Within DFT-r2SCAN, tetragonal Ti4IrAg (P4/mmm) is found to have a volume of 16 Å³ per atom.

monoclinic Pd4Cu5Au2 (C2/m) was studied in DFT-r2SCAN, where its absorption of a small sphere in water (400 to 700 nm) equals 20 μm²/μm³ and its absorption of a small sphere in water (700 to 1350 nm) equals 4.7 μm²/μm³.